Computed values

We ran DFT-PBEsol on LaNbAl4 (space group F-43m) and found that its polycrystalline longitudinal elastic wave velocity vl is 5.519 km s⁻¹, its polycrystalline transverse sound velocity is 2.834 km s⁻¹ and its Debye temperature derived from elastic moduli is 355.6 K.